Computed values

[RPBE + harmonic transition-state theory on rescaled rev-vdW-DF2 geometries and vibrations] N out-diffusion at the Si-terminated C49-TiSi2(021) surface, axes a < c < b, the most weakly bound atom of an adsorbed layer of 9.8 N atoms/nm² (8 per cell), with the others left on the surface, from its most stable site up to 2.37 Å deep to that on the surface (remark: not checked against measurements; the real surface would probably be partly covered by its own adatoms; the layer reconstructs the surface, and other reconstructions may be lower; a whole plane shifted sideways, so it may depend on the slab's size; a lower route may have been missed; the highest saddle may be that of a move along the surface; rough, as the saddle is mainly a motion of other atoms): log₁₀ rate constant (s⁻¹) at 200 °C = 5.8, log₁₀ rate constant (s⁻¹) at 300 °C = 7.1, log₁₀ rate constant (s⁻¹) at 400 °C = 8.0
[r2SCAN on HSE06 geometries] wurtzite GaN, Ag replacing Ga (Ag_Ga), charge +1, spin 3/2, about C3v symmetry, nucleus: Ga with 4 N at 1.93 to 1.95 Å, 3.24 Å from the atom with the most spin, mean of 6 alike: ⁶⁹Ga quadrupole coupling constant = 8.37 MHz, ∫(ρ↑ − ρ↓) dV over the atom's Voronoi cell = -0.001 electrons